First-principles data

| Compound | Space group | Case | Method | Density of states N(E) averaged over approximately E<sub>F</sub> ± 0.4 eV [states/eV per atom] |
|---|---|---|---|---|
| Ti6O | P-31c | Se substituting for O, 1 in 6 | SOGGA | 0.886 |
| Co2NiPtB4 | Cm | - | LAK | 0.398 |